{"compound": "OH-terminated amorphous SiO2 (4.1 OH nm⁻²)", "system": "surface O atom (bonded to 2 Si, and to Zr of the adsorbate; 1.2 Å below the adsorbate-free surface's top heavy atom; one of 2 alike) beside intact adsorbed Zr(NMe2)4, adsorbed at a surface density of 0.69 × 10¹⁴ per cm²", "method": "r2SCAN on r2SCAN+rVV10 geometries", "remark": "one small patch, and a learned potential made the glass; the surface is metastable, as it has a lower form; at best metastable, as a reacted form is lower", "atoms-in-molecules (AIM) charge on O in the ground state [e]": -1.60, "QTAIM charge of O in the presence of the core hole, including the hole's charge [e]": -0.92, "full span of initial-state O 1s XPS shifts within the set of like atoms (highest − lowest) [eV]": 0.09}